Crystal & Case & Functional & Remark & Result \\
\hline
α-cristobalite SiO2(101) with 4.9 NH2 per nm² & surface N atom (bonded to H and Si, and to Hf of the adsorbate; 0.4 Å below the adsorbate-free surface's top heavy atom) beside the adsorbed product of the step N-H* + HfCl4 → N-HfCl3* + HCl, coverage 0.61 per nm² & r2SCAN ΔSCF on r2SCAN+rVV10 geometries & its lab check passed, but had no case like this; one of several forms of this termination; the surface is metastable, as it has a lower form; the product may have lower forms & N 1s BE (vs. E$_{vac}$ of the adsorbate-free surface, one-point calibration to experiment) 401.43 eV \\
Ru(0001) with one hcp-bound O atom per four top-layer Ru atoms (2×2 periodicity) & N atom (in C6H18N3Si; bonded to 2 C and Si; one of 3 alike) of reacted SiH(NMe2)3 (split into C6H18N3Si (on O) and H (on Ru)), coverage 0.99 per nm² & r2SCAN ΔSCF on r2SCAN+rVV10 geometries & its lab check passed, but had no case like this; other products may be lower; the hole is probably overscreened in this small cell & N 1s binding energy (referenced to the Fermi level, calibrated to one measured line) 398.90 eV \\
β-Si$_{3}$N$_{4}$(0001) surface with 6.0 NH$_{2}$ and 6.0 NH groups per nm² & surface N atom (bonded to H and Si, and to 2 B of the adsorbate; donating an H bond to N; level with the adsorbate-free surface's top heavy atom) beside the adsorbed product of the step N-H* + B2H6 → N-B2H5* + H2, coverage 0.67 per nm² & HSE06 ΔSCF on r2SCAN+rVV10 geometries & its lab check passed, but had no case like this; the product may have lower forms & N 1s BE (vs. E$_{vac}$ of the adsorbate-free surface, one-point calibration to experiment) 402.70 eV; ΔBE(N 1s) vs. the substrate peak 2.27 eV \\
fluorinated monoclinic HfO2(-111), with 18.3 F per nm² & N atom (bonded to 2 C, and to Hf of the surface) of intact adsorbed pyridine, coverage 0.76 per nm² & r2SCAN ΔSCF on r2SCAN+rVV10 geometries & its lab check passed, but had no case like this; the surface is metastable, as it has a lower form; a bond of the surface opens & N 1s BE (vs. E$_{vac}$ of the adsorbate-free surface, one-point calibration to experiment) 406.04 eV \\